Compound	Case	Theory	Remark	Result
In at the coincidence interface of Cu(111) with Ta-terminated trigonal Ta2N(0001)	one solute atom per 0.72 nm², matched at 13:9 surface cells, rotated by 13.9°, Ta2N strained by -1.2% and -1.2%	PBEsol	the same calculation in r2SCAN missed its lab check; an idealized interface, with no sites tried inside the Ta2N; the conductor would break within itself first	solute-induced change in the work of separation per solute atom in the Rice-Wang model, solute on the Cu side after fracture (negative = embrittling) -0.94 eV
interstitial H at the Σ11 (113)[11̄0] symmetric tilt grain boundary in fluorite NiSi₂	one solute atom per 0.72 nm²	r²SCAN	not checked against measurements	Rice-Wang change in work of separation per solute atom, solute at its most stable site on either fracture surface (negative if embrittling) -0.69 eV; work of separation with solute minus that without, per area (solute at the most stable site of either fracture surface) -0.15 J/m2; E_seg^FS (interstitial in bulk NiSi₂ → lowest-energy site on either fracture surface, negative = bound) -1.91 eV
Cl-doped Σ3(110) twist grain boundary in bcc molybdenum	one solute atom per 0.84 nm²	r²SCAN	only its sign was checked against measurements	Rice-Wang change in work of separation per solute atom, solute at its most stable site on either fracture surface (negative if embrittling) -5.67 eV; work of separation with solute minus that without, per area (solute at the most stable site of either fracture surface) -1.08 J/m2
S substituting for Al at the Σ3 (111)[11̄0] symmetric tilt grain boundary in NiAl with the CsCl structure	one solute atom per 0.57 nm²	RPBE	not checked against measurements	Rice-Wang change in work of separation per solute atom, solute at its most stable site on either fracture surface (negative if embrittling) -2.29 eV
As substituting for Si at the coincidence interface of C54 TiSi2(001) with Si-terminated 3C-SiC(111)	one solute atom per 0.59 nm², matched at 3:7 surface cells, rotated by 10.7°, SiC strained by 1.6% and 1%, with a the shortest axis and c the longest	RPBE	the same calculation in r2SCAN missed its lab check; an idealized interface, with no sites tried inside the SiC	Rice-Wang strengthening energy per solute atom (positive = strengthening, negative = embrittling), solute remaining on the TiSi₂ surface -0.76 eV
Sn on the Al site at the (101)[010] symmetric tilt grain boundary in θ-CuAl₂	one solute atom per 0.92 nm²	RPBE	not checked against measurements; a lower structure of the clean boundary exists	Rice-Wang change in work of separation per solute atom, solute at its most stable site on either fracture surface (negative if embrittling) -0.66 eV
ruthenium substituted for silicon at the (011) twin boundary in C54-structured TiSi₂	one solute atom per 1.13 nm², with a the shortest axis and c the longest	PBEsol	not checked against measurements; the fracture surfaces are metastable	Rice-Wang change in work of separation per solute atom, solute at its most stable site on either fracture surface (negative if embrittling) -0.88 eV
Co impurity at the Σ9 (221)[11̄0] symmetric tilt grain boundary in face-centered cubic Cu	one solute atom per 0.77 nm²	r²SCAN	only its sign was checked against measurements	Rice-Wang change in work of separation per solute atom, solute at its most stable site on either fracture surface (negative if embrittling) 0.00 eV; work of separation with solute minus that without, per area (solute at the most stable site of either fracture surface) 0.00 J/m2
interstitial O at the coincidence interface of Al3Sc(111) with two sheets of graphene	one solute atom per 0.87 nm², matched at 3:16 surface cells, rotated by 30°, graphene strained by 1.8% and 1.8%	rev-vdW-DF2	the same calculation in r2SCAN missed its lab check; an idealized interface, with no sites tried inside the graphene	Rice-Wang cohesion enhancement per segregant atom on the graphene fracture face (negative values indicate embrittlement) 5.35 eV
Al at the coincidence interface of Cu(111) with Ta-terminated WC-type TaN(0001)	one solute atom per 0.66 nm², matched at 4:3 surface cells, rotated by 30°, TaN strained by -0.6% and -0.6%	RPBE	the same calculation in r2SCAN missed its lab check; an idealized interface, with no sites tried inside the TaN; the conductor would break within itself first	solute-induced change in the work of separation per solute atom in the Rice-Wang model, solute on the Cu side after fracture (negative = embrittling) 0.16 eV
P impurity at the (101̄1) symmetric tilt boundary with [12̄10] tilt axis in hexagonal close-packed Ru	one solute atom per 0.66 nm²	RPBE	only its sign in r2SCAN was checked against measurements	Rice-Wang change in work of separation per solute atom, solute at its most stable site on either fracture surface (negative if embrittling) -2.08 eV
interfacial Al in a coherent heterostructure of Cu(111) and two h-BN layers	one solute atom per 0.66 nm², matched at 1:1 surface cells, rotated by 0°, BN strained by 0.7% and 0.7%	r²SCAN+rVV10	the same calculation in r2SCAN missed its lab check; an idealized interface, with no sites tried inside the BN; may not be fully relaxed; includes a transfer of charge that parted faces wouldn't have	Rice-Wang strengthening energy per solute atom (positive = strengthening, negative = embrittling), solute remaining on the BN surface 4.21 eV; ΔW_sep (solute on the BN fracture surface) 1.02 J/m2
interfacial H in the Ru(0001)/β-Si₃N₄(0001) coincidence-lattice supercell	one solute atom per 1.58 nm², matched at 25:3 surface cells, rotated by 30°, Si3N4 strained by 2.6% and 2.6%	RPBE	the same calculation in r2SCAN missed its lab check; an idealized interface, with no sites tried inside the Si3N4	solute-induced change in the work of separation per solute atom in the Rice-Wang model, solute on the Ru side after fracture (negative = embrittling) -0.26 eV
C11b MoSi₂ with Ti substituted on Si sites at the (112)[11̄0] symmetric tilt grain boundary	one solute atom per 0.82 nm²	RPBE	not checked against measurements	effect of solute on work of separation, per solute atom, Rice-Wang (positive = cohesion-enhancing, negative = embrittling), without solute rearrangement to other surface sites 0.69 eV
C at the coincidence interface of Al(111) with Al2-terminated α-Al2O3(0001)	one solute atom per 0.83 nm², matched at 3:1 surface cells, rotated by 30°, Al2O3 strained by 2.8% and 2.8%	r²SCAN	this method missed its lab check; an idealized interface, with no sites tried inside the Al2O3; the interface's composition is only metastable; a lower, rearranged form isn't counted; the fracture surfaces are metastable; the conductor would break within itself first	solute-induced change in the work of separation per solute atom in the Rice-Wang model, solute on the Al side after fracture (negative = embrittling) 0.41 eV; change in the Griffith work of interfacial separation due to the solute (solute on the Al fracture surface) 0.08 J/m2
S at the Ir/TiN coincidence phase boundary with (111) planes facing each other and N-terminated TiN	one solute atom per 1.02 nm², matched at 16:13 surface cells, rotated by 13.9°, TiN strained by 0.8% and 0.8%	RPBE	the same calculation in r2SCAN missed its lab check; an idealized interface, with no sites tried inside the TiN	solute-induced change in the work of separation per solute atom in the Rice-Wang model, solute on the Ir side after fracture (negative = embrittling) -2.42 eV
Cl substituting for Ru at the coincidence interface of RuAl(110) with Si-terminated 3C-SiC(111)	one solute atom per 1.64 nm², matched at 13:20 surface cells, rotated by 16.1°, SiC strained by 0.8% and -1.3%	RPBE	the same calculation in r2SCAN missed its lab check; an idealized interface, with no sites tried inside the SiC; includes a transfer of charge that parted faces wouldn't have	Rice-Wang strengthening energy per solute atom (positive = strengthening, negative = embrittling), solute remaining on the SiC surface -3.57 eV
Si segregated to the coincidence interface between Ru(0001) and O-terminated alpha-quartz SiO₂(0001)	one solute atom per 0.82 nm², matched at 13:4 surface cells, rotated by 13.9°, SiO2 strained by -0.9% and -0.9%	PBEsol	the same calculation in r2SCAN missed its lab check; an idealized interface, with no sites tried inside the SiO2; a lower, rearranged form isn't counted; the fracture surfaces are metastable; the bare oxygen-rich face may have a lower form	solute-induced change in the work of separation per solute atom in the Rice-Wang model, solute on the Ru side after fracture (negative = embrittling) 0.47 eV
B interstitial at the Σ5 (310)/[001] symmetric tilt GB in CoSi₂ (fluorite structure)	one solute atom per 0.89 nm²	RPBE	not checked against measurements; the host has moments that may be an artifact; the fracture surfaces are metastable	Rice-Wang change in work of separation per solute atom, solute at its most stable site on either fracture surface (negative if embrittling) -0.14 eV
B at the coincidence interface of Mo(110) with Ta-terminated WC-type TaN(0001)	one solute atom per 1.05 nm², matched at 15:14 surface cells, rotated by 0.4°, TaN strained by 1.4% and -0.7%	r²SCAN	this method missed its lab check; an idealized interface, with no sites tried inside the TaN; the host has moments that may be an artifact	solute-induced change in the work of separation per solute atom in the Rice-Wang model, solute on the Mo side after fracture (negative = embrittling) 0.25 eV; change in the Griffith work of interfacial separation due to the solute (solute on the Mo fracture surface) 0.04 J/m2
B at the coincidence interface of Mo(110) with bcc Ta(110)	one solute atom per 0.63 nm², matched at 9:8 surface cells, rotated by 19.5°, Ta strained by 1.1% and 1.1%	r²SCAN	this method missed its lab check; an idealized interface, with no sites tried inside the Ta; an atom of the conductor has entered the other material	solute-induced change in the work of separation per solute atom in the Rice-Wang model, solute on the Ta side after fracture (negative = embrittling) -1.28 eV; change in the Griffith work of interfacial separation due to the solute (solute on the Ta fracture surface) -0.32 J/m2
P incorporated on the Si sublattice where Si-terminated CoSi₂(111) meets Ta-terminated WC-type TaN(0001) in a coincidence lattice	one solute atom per 0.86 nm², matched at 7:12 surface cells, rotated by 10.9°, TaN strained by -2.2% and -2.2%	PBEsol	the same calculation in r2SCAN missed its lab check; an idealized interface, with no sites tried inside the TaN; the conductor would break within itself first	Rice-Wang strengthening energy per solute atom (positive = strengthening, negative = embrittling), solute remaining on the CoSi₂ surface -0.23 eV
Cu at the Σ5 (210)[001] symmetric tilt grain boundary in fcc Al	one solute atom per 0.89 nm²	r²SCAN	only its sign was checked against measurements	Rice-Wang change in work of separation per solute atom, solute at its most stable site on either fracture surface (negative if embrittling) 0.39 eV; work of separation with solute minus that without, per area (solute at the most stable site of either fracture surface) 0.07 J/m2
F segregant at the coincidence interface between Cu(111) and β-Si₃N₄(0001)	one solute atom per 0.50 nm², matched at 9:1 surface cells, rotated by 0°, Si3N4 strained by -0.3% and -0.3%	PBEsol	the same calculation in r2SCAN missed its lab check; an idealized interface, with no sites tried inside the Si3N4; the conductor would break within itself first; the fracture surfaces are metastable; includes a transfer of charge that parted faces wouldn't have	Rice-Wang strengthening energy per solute atom (positive = strengthening, negative = embrittling), solute remaining on the Si₃N₄ surface -1.37 eV
P at the Rh/TaN coincidence phase boundary, (111) plane of Rh against the Ta-terminated (0001) plane of WC-type TaN	one solute atom per 1.00 nm², matched at 16:13 surface cells, rotated by 13.9°, TaN strained by 1.5% and 1.5%	r²SCAN	this method missed its lab check; an idealized interface, with no sites tried inside the TaN; the host has moments that may be an artifact; the conductor would break within itself first	solute-induced change in the work of separation per solute atom in the Rice-Wang model, solute on the Rh side after fracture (negative = embrittling) -1.17 eV; change in the Griffith work of interfacial separation due to the solute (solute on the Rh fracture surface) -0.19 J/m2
interstitial B segregated to the (112)[11̄0] STGB of C11b-structured WSi₂	one solute atom per 0.82 nm²	r²SCAN	not checked against measurements	effect of solute on work of separation, per solute atom, Rice-Wang (positive = cohesion-enhancing, negative = embrittling), without solute rearrangement to other surface sites -0.10 eV; solute-induced change in work of separation, without solute migration to a more stable surface site -0.02 J/m2; interstitial-solute surface segregation energy, bulk WSi₂ reference, as-cleaved solute position (negative for favorable segregation) -2.36 eV
Co at the coincidence interface of Mo(001) with TiN(001)	one solute atom per 0.79 nm², matched at 8:9 surface cells, rotated by 45°, TiN strained by -0.7% and -0.7%	r²SCAN	this method missed its lab check; an idealized interface, with no sites tried inside the TiN	Rice-Wang strengthening energy per solute atom (positive = strengthening, negative = embrittling), solute remaining on the TiN surface 4.01 eV; ΔW_sep (solute on the TiN fracture surface) 0.81 J/m2
Ti at the Σ3 (111)[1-10] symmetric tilt grain boundary in fcc Rh	one solute atom per 0.75 nm²	RPBE	only its sign in r2SCAN was checked against measurements	Rice-Wang change in work of separation per solute atom, solute at its most stable site on either fracture surface (negative if embrittling) -0.31 eV
B-segregated Rh(111)/wz-AlN(0001̄) coincidence interface, N-terminated	one solute atom per 0.75 nm², matched at 4:3 surface cells, rotated by 30°, AlN strained by -0.1% and -0.1%	RPBE	the same calculation in r2SCAN missed its lab check; an idealized interface, with no sites tried inside the AlN; includes a transfer of charge that parted faces wouldn't have	Rice-Wang strengthening energy per solute atom (positive = strengthening, negative = embrittling), solute remaining on the AlN surface -2.78 eV
N at the coincidence interface of Ru(0001) with N-terminated TiN(111)	one solute atom per 1.01 nm², matched at 16:13 surface cells, rotated by 13.9°, TiN strained by 0.3% and 0.3%	PBEsol	the same calculation in r2SCAN missed its lab check; an idealized interface, with no sites tried inside the TiN	Rice-Wang strengthening energy per solute atom (positive = strengthening, negative = embrittling), solute remaining on the TiN surface -1.05 eV
H at the coincidence interface of Ir(111) with Ti(0001)	one solute atom per 1.02 nm², matched at 16:13 surface cells, rotated by 13.9°, Ti strained by 2.7% and 2.7%	RPBE	the same calculation in r2SCAN missed its lab check; an idealized interface, with no sites tried inside the Ti; the interface's composition is only metastable; a lower structure may exist; the conductor would break within itself first	solute-induced change in the work of separation per solute atom in the Rice-Wang model, solute on the Ti side after fracture (negative = embrittling) -0.38 eV
Co at the coincidence interface of Cu(111) with Ti(0001)	one solute atom per 0.66 nm², matched at 4:3 surface cells, rotated by 30°, Ti strained by -0.6% and -0.6%	RPBE	the same calculation in r2SCAN missed its lab check; an idealized interface, with no sites tried inside the Ti; the conductor would break within itself first	solute-induced change in the work of separation per solute atom in the Rice-Wang model, solute on the Cu side after fracture (negative = embrittling) 0.51 eV